formula & symmetry & case & method & remark & result \\
\hline
ordered CdGe$_{0.5}$Si$_{0.5}$P$_2$ & I$\bar{4}$ & antisite Ge on the Cd sublattice, 2a site at (0, 0, 0) & r2SCAN with HSE06 band edges & - & ε(+1/+2) − E$_v$ 0.84 eV; E$_c$ − ε(+1/+2) 1.24 eV; ε(0/+1) − E$_v$ 1.14 eV; E$_c$ − ε(0/+1) 0.94 eV \\
GaAl2As3 & Cc & As on Ga's site & DD-RSH-CAM & - & ε(+1/+2) − E$_v$ 0.74 eV; E$_c$ − ε(+1/+2) 1.42 eV; ε(0/+1) − E$_v$ 1.15 eV; E$_c$ − ε(0/+1) 1.01 eV; ε(-1/0) − E$_v$ 2.10 eV; E$_c$ − ε(-1/0) 0.06 eV \\
AuAlTe2 & Ibam & interstitial Al & r2SCAN+rVV10 with HSE06 band edges & further charges may be stable & ε(+2/+3) − E$_v$ 0.11 eV; E$_c$ − ε(+2/+3) 1.29 eV; ε(+1/+2) − E$_v$ 0.52 eV; E$_c$ − ε(+1/+2) 0.88 eV; ε(0/+1) − E$_v$ 1.37 eV; E$_c$ − ε(0/+1) 0.04 eV \\
BaLaAuTeSe2 & Cmcm & interstitial H & r2SCAN+rVV10 with HSE06 band edges & - & ε(-1/+1) − E$_v$ 0.87 eV; E$_c$ − ε(-1/+1) 0.89 eV \\